Computed values

The reaction [C4H9S]* + LaCp3 → C5H5* + [C4H9S]La(C5H5)2* (LaCp3 = tris(cyclopentadienyl)lanthanum) at a full inhibitor layer of butanethiol (bound by BuSH + OH* → C4H9S* + H2O; 3.3 per nm²) on amorphous HfO2 with 6.7×10¹⁴ OH/cm² (cell footprint 1.19 nm², gas pressure set to 10 Pa) was studied in transition-state theory on HSE06-D3(BJ)//r²SCAN+rVV10 (remark: not checked against measurements; an unconfirmed saddle; in the adsorbed product the ligand only bridges to the surface; one patch of a glass that a learned potential made; the product can fall back, so it assumes a further step that takes 1 s; with estimated vibrations), where its log10 of the net rate per site in s⁻¹ at 150 °C, ignoring competing reactions equals -8.8, its log10 of the net rate per site in s⁻¹ at 250 °C, ignoring competing reactions equals -9.9 and its log10 of the net rate per site in s⁻¹ at 350 °C, ignoring competing reactions equals -10.8. Within r²SCAN+rVV10, the reaction MoOF3* + H2 → MoHF3(OH)* on TiN(111) covered by a full O layer sitting where the next N layer would be, one-third H-terminated, with the O-MoOF3* formed by O-H* + MoOF4 → O-MoOF3* + HF (cell footprint 0.93 nm²) is found to have a transition-state Bader charge of the reacting Mo atom of 2.61 e and a transition-state Bader charge of the reacting O atom of -1.00 e.